DFT results

Crystal  Symmetry  System  Method  Remark  Result
La2GeAs  Cmcm  (101) surface  r²SCAN  -  E_surf 0.71 J/m²
ZrSeS/MoSi2N4 bilayer  -  -  r²SCAN+rVV10 with HSE06 band edges  -  conduction band offset Ec(top layer) − Ec(bottom layer) -1.33 eV
P63/mmc Ta4AlC3(0001) on P6322 BaAl2O4(0001)  -  -  r²SCAN+rVV10 with HSE06 band edges  this method failed a lab check: a barrier's change between two metals on one substrate  Schottky barrier height for electrons 1.19 eV; Schottky barrier height for holes 4.44 eV
R-3m RbDyS2(10-14) on R3m KNO3(11-20)  -  -  r²SCAN+rVV10 with HSE06 band edges  4f levels left out  valence band offset Ev(film) − Ev(substrate) 2.84 eV; conduction band offset Ec(film) − Ec(substrate) 0.928 eV
Sr2Ta2O7(010) on top of tetragonal BaTiO3(110)  -  -  r²SCAN+rVV10  -  work of interfacial separation 1.07 J/m²; shortest interatomic distance across the interface 2.37 Å; interface dipole -0.431 eV
WC(10-10) on top of Fe2B(101)  -  -  r²SCAN+rVV10  -  work of interfacial separation 4.40 J/m²; shortest interatomic distance across the interface 1.61 Å; work function of the film minus that of the substrate 1.21 eV
La3CS2  Fddd  -  r²SCAN  the crystal is unstable  energy liberated by reaction with solid Al 1.08 eV per Al atom
SrMg2Bi2(10-11)/PbTe(100) stack  -  -  r²SCAN+rVV10 with HSE06 band edges  -  valence band offset Ev(film) − Ev(substrate) 1.07 eV; conduction band offset Ec(film) − Ec(substrate) 1.25 eV
Pmc21 AlInN2(010) [wurtzite (10-10)] on I-4 ZnGa2S4(100)  -  -  r²SCAN+rVV10  -  work of interfacial separation 0.829 J/m²; shortest interatomic distance across the interface 1.78 Å; interface dipole -1.64 eV
WSi2N4/GaS bilayer  -  -  r²SCAN+rVV10 with HSE06 band edges  this method failed a lab check: barrier for holes  valence band offset Ev(bottom layer) − Ev(top layer) -1.12 eV
Al(110) on top of YPt2(110)  -  -  r²SCAN+rVV10  -  work of interfacial separation 3.75 J/m²; shortest interatomic distance across the interface 2.40 Å; work function of the film minus that of the substrate -0.170 eV
TiN(100) on top of Ca4Sb2O(001)  -  -  r²SCAN+rVV10  -  shortest interatomic distance across the interface 2.67 Å; interface dipole -0.157 eV
YPtSb(110) on top of CuGaSe2(110)  -  -  r²SCAN+rVV10  -  work of interfacial separation 1.15 J/m²; shortest interatomic distance across the interface 2.40 Å; interface dipole -1.04 eV
InxGa1−xAs (x = 0.625)–In0.4375Al0.5625As0.4375P0.5625 heterointerface grown on In0.375Al0.625As(001)  -  -  HSE06 + SOC  -  conduction band offset Ec(second layer) − Ec(first layer) 0.756 eV; valence band offset Ev(first layer) − Ev(second layer) 0.565 eV; theoretical Eg(first layer) 0.557 eV; theoretical Eg(second layer) 1.88 eV
HfB12(100) on top of Sb2Te3(0001)  -  -  r²SCAN+rVV10  this method failed a lab check: work of separation  work of interfacial separation 0.921 J/m²
ZnRh2O4(100) on top of LaP(100)  -  -  r²SCAN+rVV10  -  work of interfacial separation 2.78 J/m²; shortest interatomic distance across the interface 2.26 Å; interface dipole 1.76 eV